Calculated properties

pristine Rh(111), Cl atom (in CH3Cl2Si; bonded to Si, and to Rh of the surface; one of 2 alike) of reacted SiMeCl3 (split into CH3Cl2Si (on Rh) and Cl (on Rh)), θ = 1.01 nm⁻² by RPBE ΔSCF on r2SCAN+rVV10 geometries (remark: its lab check passed, but had no case like this; other products may be lower) → Cl 2p3/2 XPS peak position on a Fermi-referenced binding-energy scale calibrated with one measured line 199.06 eV